When LuPd (P2$_1$/m, no. 11) is calculated with DFT (r2SCAN), the density of states within about 0.4 eV of the Fermi level is 0.558 states/eV per atom.
When K$_4$AuBr$_2$Cl (P2/m, no. 10) is calculated with DFT (PBEsol), the static dielectric constant is 6.
When AlBNP (Pmm2, no. 25) is calculated with DFT (r2SCAN), the volume is 11 Å³ per atom.
When BiN2F5 (Immm) (+3.6% shear strain between [010] and [100]) is calculated with GW (G0W0 from HSE06), the theoretical smallest direct gap is 7.146 eV.
We ran TASK on MgSiPAs (I2$_1$2$_1$2$_1$, no. 24) and found that its electron effective mass is 0.34 electron masses.
When Sc$_5$YO$_9$ (P31m, no. 157) is calculated with hybrid DFT (HSE06), the volume is 11 Å³ per atom.
When Sc$_2$TaAsO$_8$ (Cmmm, no. 65) is calculated with SevenNet-l3i5 (machine-learned potential), the formation energy is -2.6 eV per atom.
When K$_2$CuIrH$_6$ (P$\bar{3}$m1, no. 164) (under biaxial strain of +1% in the (0001) plane, other dimensions fixed) is calculated with DFT (r2SCAN), the energy relative to the unstrained cell is 0.481 meV/atom and the mean in-plane stress, positive in tension is 0.543 GPa.
When Cd$_2$Be$_2$S$_3$Se (Amm2, no. 38) is calculated with DD-PBE0, the theoretical band gap is 2.8 eV.
We ran DFT (LDA) on Al$_2$BiAsTe$_4$ (P2/m, no. 10) and found that its formation energy is -0.1 eV per atom.
We ran DFT (PBEsol) on Tl$_2$ZrF$_6$ (P$\bar{3}$m1, no. 164) (at 5 gigapascals) and found that its static dielectric constant is 18.
When MgZrRh (P4/nmm, no. 129) is calculated with DFT (LDA), the volume is 17 Å³ per atom.